At the PBE0 level, an Y–vacancy defect pair (Y_Al–V_O) in alpha-Al₂O₃ shows a binding energy (positive if they attract) (Y_Al(0) + v_O(+2) → Y_Al–v_O(+2)) of 0.96 eV, a binding energy (positive if they attract) (Y_Al(0) + v_O(+1) → Y_Al–v_O(+1)) of 1.07 eV, a binding energy (positive if they attract) (Y_Al(0) + v_O(0) → Y_Al–v_O(0)) of 0.83 eV, a binding energy (positive if they attract) (Y_Al(0) + v_O(-1) → Y_Al–v_O(-1)) of 1.82 eV and a binding energy (positive if they attract) (Y_Al(0) + v_O(-2) → Y_Al–v_O(-2)) of 1.83 eV.

At the HSE06 level, Li on Zn's site next to N on O's site in InGaZnO4 (space group P2/m) (an ordered alloy) (remark: the host may rearrange around Li_Zn–N_O(+6); Li_Zn–N_O(+6) may not be converged; N_O(+5) may not be converged) shows a binding energy (positive if they attract) (Fermi level at the valence band's top) of 1.23 eV.

According to HSE06, Sr on Hf's site next to Ta on Hf's site in monoclinic HfO2 (space group P21/c) has a binding energy (positive if they attract) (Fermi level at mid-gap) of 0.63 eV and a binding energy (positive if they attract) (Fermi level at the conduction band's bottom) of -0.27 eV.

According to HSE06, a S–F defect pair (S_C–Fᵢ) in 4H-SiC (space group P6₃mc) has a binding energy (positive if they attract) (S_C(+2) + F_i(+1) → S_C–F_i(+3)) of -0.52 eV, a binding energy (positive if they attract) (S_C(+2) + F_i(-1) → S_C–F_i(+1)) of 1.23 eV, a binding energy (positive if they attract) (S_C(+1) + F_i(-1) → S_C–F_i(0)) of 0.92 eV and a binding energy (positive if they attract) (S_C(0) + F_i(-1) → S_C–F_i(-1)) of 0.56 eV.

According to HSE06, N on O's site next to Y on Zr's site in monoclinic ZrO2 (space group P21/c) has a binding energy (positive if they attract) (Fermi level at mid-gap) of -0.34 eV, a binding energy (positive if they attract) (Fermi level at the conduction band's bottom) of -0.34 eV and a binding energy (positive if they attract) (between neutral defects) of 1.77 eV.

At the HSE06 level, As on Si's site next to Hf on Si's site in alpha-quartz SiO2 (space group P3221) shows a binding energy (positive if they attract) (Fermi level at the valence band's top) of 0.21 eV, a binding energy (positive if they attract) (Fermi level at mid-gap) of 0.21 eV and a binding energy (positive if they attract) (between neutral defects) of 0.33 eV.

At the HSE06 level, a Hf–P defect pair (Hf_Si–P_Si) in beta-Si₃N₄ (space group P6₃/m) (remark: some electrons of Hf_Si–P_Si(-5) may be the host's own; Hf_Si–P_Si(-5) may not be converged; some electrons of Hf_Si(-2) may be the host's own; some electrons of P_Si(-3) may be the host's own) shows a binding energy (positive if they attract) (Fermi level at the conduction band's bottom) of 0.64 eV.

According to HSE06, Al on Zr's site next to La on Zr's site in HfZrO4 (space group Pc) (an ordered alloy) (remark: the host may rearrange around Al_Zr–La_Zr(0); the host may rearrange around Al_Zr(+1); the host may rearrange around La_Zr(+2)) has a binding energy (positive if they attract) (Fermi level at the host's own trapped hole's level) of 1.09 eV.